Calculated properties

(CH$_3$)$_3$CNH$_2$ adsorbed on Mo(110) with a precoverage of 2.9 (CH$_3$)$_3$CN nm⁻², 1.75 nm² cell; rev-vdW-DF2 (remark: this method missed its lab check on clean surfaces; the clean surface's cell may differ in width); change in adsorption energy from the clean surface (positive if weaker) 0.93 eV
atomic I adsorbed on Ir(111) precovered with 1.9 (Cp) per nm², 1.61 nm² cell; optB88-vdW//rev-vdW-DF2 (remark: the same calculation in rev-vdW-DF2 missed its lab check on clean surfaces; the layer has a lower arrangement that the search missed; the clean surface's cell may differ in width); change in adsorption energy from the clean surface (positive if weaker) 0.17 eV